Formula & System & Functional & Remark & Quadrupole coupling C_Q of ¹⁷O [MHz] & Field-gradient asymmetry η \\
\hline
melt-quenched amorphous InGaZnO$_{4}$ (quench rate 3 K/ps) & O atom (bonded to 1 In, 1 Ga and 1 Zn; 2.86 Å from the defect) at an O vacancy holding one H (charge -1; as H on metal; the missing O was bonded to 1 In, 1 Ga and 2 Zn; nearest metals Ga at 1.7 Å, Zn at 1.9 Å, In at 2.4 Å, Zn at 2.5 Å and Ga at 3.5 Å) & DFT (r2SCAN) & such values missed their lab check; a learned potential made the glass; it may ionize in a larger cell; metals trap two of the electrons, and in HSE06 such forms are almost never as stable as charge +1 & 4.73 & 0.54 \\